Simulation summary

GGA-PBEsol run on GaAl4BP6 (P3m1) (remark: without LO-TO splitting) finished: top zone-centre optical mode = 717 cm⁻¹
PET-OMat-S (machine-learned potential) run on IrRhNi₂Al₄ (R3̄m) (remark: without LO-TO splitting) finished: top zone-centre optical mode = 330 cm⁻¹
LDA+U run on cubic perovskite RbUO₃ (remark: doubtful; without LO-TO splitting) finished: top zone-centre optical mode = 489 cm⁻¹
SevenNet-l3i5+D3(BJ) (machine-learned potential) run on CaHgAs (C2/m) (remark: without LO-TO splitting) finished: top zone-centre optical mode = 184 cm⁻¹